Computed values

ZrTi2In4 [I4/mmm] / r2SCAN meta-GGA / imaginary part of the dielectric constant due to interband transitions at 0.5 eV 36 / imaginary part of the dielectric constant due to interband transitions at 0.75 eV 29 / imaginary part of the dielectric constant due to interband transitions at 1 eV 25 / imaginary part of the dielectric constant due to interband transitions at 1.25 eV 22 / imaginary part of the dielectric constant due to interband transitions at 1.5 eV 21 / imaginary part of the dielectric constant due to interband transitions at 2 eV 19
RbY2AgSe4 [Cmcm] / r2SCAN with spin–orbit coupling / r²SCAN bandgap including SOC 1.46 eV
Ra2CrNpO6 [Fm-3m] / r2SCAN+U / local magnetic moment on O 0.00 Bohr magnetons
Mg$_{5}$TiZn$_{6}$ [#65] / r2SCAN meta-GGA / rigidity modulus 32.1 GPa / Young's modulus 82.7 GPa / Poisson coefficient 0.29 / density 4.62 g cm⁻³ / bulk modulus 65.8 GPa / A$_{U}$ 3.8